DFT results

Within PBEsol+D3(BJ), ordered InGa₀.₅Al₀.₅O₃ (space group P6̄m2) (ε_[0001] = +1.6%, uniaxial) is found to have a calculated band gap of 1.4 eV. Within r2SCAN meta-GGA, NiAl (space group C2/m) (-1% biaxial strain in the (010) plane) is found to have a calculated band gap of 0.0 eV. As measured, unstrained NiAl (CsCl structure, Pm-3m) has a band gap of 0 eV (metallic, no gap). Within GGA-PBEsol, ordered Hf₀.₅Zr₀.₅O₂ (space group P4̄m2) (under biaxial strain of +1% in the (110) plane) is found to have a calculated band gap of 4.2 eV. Within SCAN, NaScO₂ (space group I4₁/amd) is found to have a calculated band gap of 4.1 eV. Within PW91, ordered Hf₀.₆Ti₀.₄N (space group I4/mmm) is found to have a calculated band gap of 0.0 eV. Within PBE0, ordered Sc₀.₅Al₀.₅N (space group P3m1) is found to have a calculated band gap of 5.1 eV. An atomically thin sheet of CaSnO₂ (-1.6% in-plane biaxial strain) was studied in HSE06@PBE, where its calculated band gap equals 2.6 eV. Within HSE03, SiGe (space group Pmm2) is found to have a calculated band gap of 0.9 eV. Experiment gives Si0.5Ge0.5 (alloy, amorphous) an optical gap of 1.43 eV (film, hydrogenated a-Si,Ge:H, about 50 at.% Ge, magnetron sputtered, Tauc plot). Within r2SCAN meta-GGA, W₄Mo₃N₇ (space group P6̄m2) (P6̄m2 configuration, 7% heteroatomic pairs) is found to have a calculated band gap of 0.0 eV. Within GGA-PBEsol, Cs₆OBr₄ (space group R3̄c) (+1.6% biaxial strain parallel to (0001), zero out-of-plane strain) is found to have a calculated band gap of 1.8 eV. Within HSEsol, ordered Sc₀.₆In₀.₄N (space group R3̄m) is found to have a calculated band gap of 2.3 eV. ordered Cd₀.₇₅Mg₀.₂₅Se₀.₇₅Te₀.₂₅ (space group P3m1) was studied in HSE06 hybrid DFT, where its calculated band gap equals 1.6 eV.